GaAlAs₂ (P-4m2) at a substitutional Te doping level of 1.4×10²¹/cm³ (6.25% of As positions) (ordered alloy, periodic array of neutral dopants, at the undoped r2SCAN lattice, no spin-orbit coupling) was studied in r2SCAN (remark: not checked against measurements), where its conduction valley offset ΔEΓ from the band edge (undoped host) equals 0.074 eV, its doping shift ΔEΓ − ΔEc of the CB valley at Γ relative to the band edge equals -0.039 eV, its energy of the conduction-band valley at fractional position 0.94 along the Γ→M line relative to the conduction-band minimum, undoped host equals 0.303 eV and its doping-induced change in the separation from the CB minimum of the conduction valley at 0.94 along Γ→M equals -0.036 eV.